First-principles data

With r²SCAN+rVV10, we obtain for KH4F5 (space group I-42m) an atomic volume of 12.3 A^3/atom.

With DFT (r2SCAN), we obtain for ZnPdGd (space group P-62m) a crystallographic density Dx of 9.18 g/cm3, an energy above the convex hull of competing phases of 8 meV per atom, a cohesion energy of 3.91 eV per atom and an electronic DOS g(EF) of 0.63 per eV per atom.